Calculated properties

Crystal, Space group, System, Theory, Remark, Result
Sn₃P₄, "P4̄3m, No. 215", -0.8% equibiaxial strain in (111), mBJ, -, threshold energy for strong absorption (10 per micrometer) 1.931 eV; spectral reflectance at 589 nm 39.12 %; n at 589 nm 4.220; extinction coefficient κ (λ = 589 nm) 0.693; n at 193 nm 1.327; extinction coefficient κ (λ = 193 nm) 2.556
InSbH₆, "Fm3̄m, No. 225", -, hybrid DFT (HSE06), -, calculated band gap 0.00 eV
CuTiSc₂, "P4/mmm, No. 123", "-1.5% [001] uniaxial strain, lateral dimensions fixed", LDA (VWN), -, density of electronic states g(E) within roughly 0.2 eV on either side of the Fermi level 1.165 states/eV per atom; average vF 2.415 10⁵ m/s
Sn₃Ge₂Si, "P3m1, No. 156", +1.5% equibiaxial strain in (0001), rMS-RPBEl, -, density of electronic states g(E) within roughly 0.4 eV on either side of the Fermi level 0.120 states/eV per atom
Al₂Ca₂Se₅, "P3̄m1, No. 164", -, PET-MAD-S 1.6+D3(BJ) (machine-learned potential), -, bulk modulus 39 GPa
CdAg₂GeTe₄, "I4̄2m, No. 121", "ε_[100] = -3%, uniaxial", DFT (r2SCAN), -, unit-cell parameter c 12.90 Å; crystal density 5.901 g/cc; mean nearest-neighbor separation 2.689 Å; min. Te–1NN distance 2.625 Å; longest Te bond length in the first coordination shell 2.867 Å; average transverse strain 1.261 %
Ru₂ScBa₃O₉, "P3̄m1, No. 164", -, TM, doubtful: it includes the strain energy of another functional's geometry, formation energy -2.40 eV/atom
CdAu₂SiS₃Se, "Cm, No. 8", -, PET-OMat-S (machine-learned potential), doubtful: it relaxed to a cell whose proportions differ from the given one's by over 8%, formation energy -0.32 eV/atom
BiSn₂Au, "P2₁/m, No. 11", -, DFT (r2SCAN), doubtful: it includes the strain energy of another functional's geometry, formation energy 0.07 eV/atom
La5Nb2O12, C2/m, -, DFT (r2SCAN), -, a-axis lattice constant 12.98 Å; length of lattice vector b 6.091 Å; unit-cell parameter c 7.840 Å; crystal density 6.022 g/cc; mean nearest-neighbor separation 2.203 Å; β (conventional cell) 107.4 deg
D022-Ni₃Ti, -, -, PET-OMat-S (machine-learned potential), -, bulk modulus 186 GPa
CuNb₇, "I4/mmm, No. 139", -, PET-OMat-S (machine-learned potential), -, "second-order elastic constant C44 13.17 GPa; Hill-averaged Poisson ratio 0.429; longitudinal acoustic velocity (polycrystalline average) 4.777 km s⁻¹; speed of sound (shear waves, polycrystal) 1.687 km s⁻¹; θD from elastic constants 219.2 K"